Computed values

With r2SCAN+rVV10, we obtain for the etch step HF(g) → F (on 1 In) + H (on 1 O) (HF splitting its H-F bond, starting over In and O) on fluorinated bixbyite In2O3(111) with 10.1 F/nm² (1.78 nm² surface cell) (remark: the surface has many forms, and lower ones may exist) a fluorine-hydrogen distance in the transition-state geometry, for the bond that breaks of 1.08 Å and a lower bound on the imaginary frequency of the first-order saddle point of 198 1/cm.